First-principles data

* Fe$_8$Co$_2$GaSn (I4/mmm): PBEsol energy relative to the composition-weighted average of Fe$_4$CoGa and Fe$_4$CoSn in their P4/mmm forms 0.578 meV per atom, ν$_H$ 0.299, polycrystalline longitudinal sound velocity 5.635 km s⁻¹, polycrystalline transverse sound velocity 3.016 km s⁻¹, θ$_D$ from elastic constants 441.5 K